Calculated properties

Compound & System & Functional & Remark & Result \\
\hline
gaseous dicobalt hexacarbonyl tert-butylacetylene (CCTBA) & C atom (bonded to 4 C), isolated molecule & PBEsol ΔSCF on r²SCAN+rVV10 geometries & - & core-level C 1s binding energy (from the vacuum level, calibrated to one measured line) 291.31 eV; core-level C 1s binding-energy shift (relative to C bonded to 4 H in gaseous CH4) 0.47 eV \\
pristine TiN (100) facet & C atom (bonded to 3 H and Si; one of 3 alike) of intact adsorbed SiHMe3, θ = 0.86 nm⁻² & RPBE ΔSCF on r²SCAN+rVV10 geometries & its lab check passed, but had no case like this; the hole is probably overscreened in this small cell & core-level C 1s binding energy (from the Fermi level, calibrated to one measured line) 285.61 eV \\
dried a-SiO$_{2}$ slab with a free OH coverage of 1.4 nm⁻² and strained Si exposed at the surface & C atom (in CH3; bonded to 3 H, and to Si of the surface) of reacted InMe3 (split into C2H6In (on O) and CH3 (on Si)), θ = 0.69 nm⁻² & HSE06 ΔSCF on r²SCAN+rVV10 geometries & its lab check passed, but had no case like this; one small patch, and a learned potential made the glass; the surface is metastable, as it has a lower form; other products may be lower & core-level C 1s binding energy (from the vacuum level of the adsorbate-free surface, calibrated to one measured line) 290.67 eV \\
hydroxylated monoclinic HfO2(-111), with 2.3 terminal OH and 2.3 bridging OH per nm² & C atom (in C2H3O2; bonded to 3 H and C) of reacted acetic acid (split into C2H3O2 (on Hf) and H (on O)), coverage 0.76 per nm² & PBEsol ΔSCF on r²SCAN+rVV10 geometries & its lab check passed, but had no case like this; other products may be lower & core-level C 1s binding energy (from the vacuum level of the adsorbate-free surface, calibrated to one measured line) 290.65 eV \\
Ru(0001) with one hcp-bound O atom per four top-layer Ru atoms (2×2 periodicity) & C atom (bonded to 3 H and Si; one of 3 alike) of intact adsorbed SiHMe3, θ = 0.99 nm⁻² & PBEsol ΔSCF on r²SCAN+rVV10 geometries & its lab check passed, but had no case like this; at best metastable, as a reacted form is lower & core-level C 1s binding energy (from the Fermi level, calibrated to one measured line) 284.09 eV \\
clean W(110) & C atom (in C8H8O2Ru; bonded to 2 H and 2 C; one of 2 alike) of reacted tricarbonyl(1,3-cyclohexadiene)ruthenium (split into C8H8O2Ru (on W) and CO (on W)), θ = 0.88 nm⁻² & r²SCAN ΔSCF on r²SCAN+rVV10 geometries & its lab check passed, but had no case like this; other products may be lower; a charge-transfer final state, so the main line may lie higher & core-level C 1s binding energy (from the Fermi level, calibrated to one measured line) 284.50 eV \\
pristine α-Al$_{2}$O$_{3}$(0001) & C atom (in C6H18N3Zr; bonded to 3 H and N; C-N 1.47 Å; one of 5 alike) of reacted ZrCp(NMe2)3 (split into C6H18N3Zr (on Al and O) and C5H5 (on Al)), θ = 0.73 nm⁻² & HSE06 ΔSCF on r²SCAN+rVV10 geometries & its lab check passed, but had no case like this; other products may be lower & core-level C 1s binding energy (from the vacuum level of the adsorbate-free surface, calibrated to one measured line) 290.92 eV \\
pristine RuAl (110) facet & C atom (bonded to 3 H and C) of intact adsorbed Pt(MeCp)Me3, θ = 1.00 nm⁻² & RPBE ΔSCF on r²SCAN+rVV10 geometries & its lab check passed, but had no case like this; partly dissociated, with a bond stretched by over 18%; at best metastable, as a reacted form is lower & core-level C 1s binding energy (from the Fermi level, calibrated to one measured line) 284.69 eV \\
Si(100)-(2×1), with one H on each dimer atom & C atom (in C4H9O; bonded to 2 H, O and C) of reacted butanal (turned into C4H9O (with H from the slab, on Si)), coverage 0.85 per nm² & PBEsol ΔSCF on r²SCAN+rVV10 geometries & other products may be lower & core-level C 1s binding energy (from the vacuum level of the adsorbate-free surface, calibrated to one measured line) 290.66 eV \\
bare Co(0001) & C atom (in CH3Ga; bonded to 3 H and Ga) of reacted GaMe3 (split into CH3Ga (on Co) and 2 × CH3 (on Co)), coverage 1.19 per nm² & PBEsol ΔSCF on r²SCAN+rVV10 geometries & its lab check passed, but had no case like this; other products may be lower; the hole is probably overscreened in this small cell & core-level C 1s binding energy (from the Fermi level, calibrated to one measured line) 284.01 eV \\
CoSi$_{2}$(111) (bare, Si-Co-Si termination) & C atom (in C8H21N2Si; bonded to 3 H and C; one of 6 alike) of reacted SiH2(NHtBu)2 (split into C8H21N2Si (on Co and Si) and H (on Co and Si)), θ = 0.91 nm⁻² & r²SCAN ΔSCF on r²SCAN+rVV10 geometries & its lab check passed, but had no case like this; other products may be lower & core-level C 1s binding energy (from the Fermi level, calibrated to one measured line) 284.66 eV \\
gaseous dimethylsilane (SiH2Me2) & C atom (bonded to 3 H and Si; one of 2 alike), isolated molecule & PBEsol ΔSCF on r²SCAN+rVV10 geometries & - & core-level C 1s binding energy (from the vacuum level, calibrated to one measured line) 290.21 eV; core-level C 1s binding-energy shift (relative to C bonded to 4 H in gaseous CH4) -0.63 eV \\
gaseous octafluorocyclobutane (C4F8) & C atom (bonded to 2 F and 2 C; one of 4 alike), isolated molecule & PBEsol ΔSCF on r²SCAN+rVV10 geometries & - & core-level C 1s binding energy (from the vacuum level, calibrated to one measured line) 296.98 eV; core-level C 1s binding-energy shift (relative to C bonded to 4 H in gaseous CH4) 6.14 eV \\
bare Cu(100) & C atom (bonded to H and 2 C, and to Cu of the surface; one of 3 alike) of intact adsorbed pyridine, coverage 0.99 per nm² & RPBE ΔSCF on r²SCAN+rVV10 geometries & its lab check passed, but had no case like this & core-level C 1s binding energy (from the Fermi level, calibrated to one measured line) 284.29 eV \\
clean Ir(111) & C atom (bonded to 3 F and C) of intact adsorbed CF3COOH, θ = 0.98 nm⁻² & PBEsol ΔSCF on r²SCAN+rVV10 geometries & its lab check passed, but had no case like this & core-level C 1s binding energy (from the Fermi level, calibrated to one measured line) 290.79 eV \\
clean Mo(110) & C atom (bonded to O, and to 3 Mo of the surface) of intact adsorbed CO, θ = 0.89 nm⁻² & RPBE ΔSCF on r²SCAN+rVV10 geometries & - & core-level C 1s binding energy (from the Fermi level, calibrated to one measured line) 284.59 eV \\
bare TiSi$_{2}$ (001) substrate (C54 phase) & C atom (bonded to 3 H and C; one of 2 alike) of intact adsorbed ZnEt2, θ = 0.64 nm⁻² & r²SCAN ΔSCF on r²SCAN+rVV10 geometries & its lab check passed, but had no case like this; the thin slab distorts; the surface is metastable, as it has a lower form & core-level C 1s binding energy (from the Fermi level, calibrated to one measured line) 284.96 eV \\
NH$_{2}$- and NH-covered beta-phase Si$_{3}$N$_{4}$(0001) (6.0 and 6.0 per nm², respectively) & C atom (in C12H27HfO3; bonded to O and 3 C; one of 3 alike) of the adsorbed product of the step N-H* + Hf(OtBu)4 → N-Hf(OtBu)3* + tBuOH, θ = 0.67 nm⁻² & PBEsol ΔSCF on r²SCAN+rVV10 geometries & its lab check passed, but had no case like this; the product may have lower forms & core-level C 1s binding energy (from the vacuum level of the adsorbate-free surface, calibrated to one measured line) 290.76 eV \\
clean Rh(111) & C atom (bonded to H, 2 C and Mg, and to Rh of the surface) of intact adsorbed MgCp2, θ = 1.01 nm⁻² & RPBE ΔSCF on r²SCAN+rVV10 geometries & its lab check passed, but had no case like this; partly dissociated, with a bond stretched by over 18%; at best metastable, as a reacted form is lower & core-level C 1s binding energy (from the Fermi level, calibrated to one measured line) 284.05 eV \\
clean cubic TaN(100) in a distorted geometry & C atom (in C3H9Si; bonded to 3 H and Si; one of 3 alike) of reacted SiHMe3 (split into C3H9Si (on N) and H (on Ta)), θ = 0.65 nm⁻² & RPBE ΔSCF on r²SCAN+rVV10 geometries & its lab check passed, but had no case like this; the thin slab distorts; the surface is metastable, as it has a lower form; the slab is probably too thin, so it may be 0.4 eV off; other products may be lower & core-level C 1s binding energy (from the Fermi level, calibrated to one measured line) 285.02 eV \\
gaseous trichloro(propyl)silane (Si(nPr)Cl3) & C atom (bonded to 2 H, C and Si), single molecule in vacuum & r²SCAN ΔSCF on r²SCAN+rVV10 geometries & - & core-level C 1s binding energy (from the vacuum level, calibrated to one measured line) 290.61 eV; core-level C 1s binding-energy shift (relative to C bonded to 4 H in gaseous CH4) -0.23 eV; initial-state part of the C 1s shift (relative to C bonded to 4 H in gaseous CH4) 0.98 eV; final-state (screening) part of the C 1s shift (relative to C bonded to 4 H in gaseous CH4) -1.21 eV \\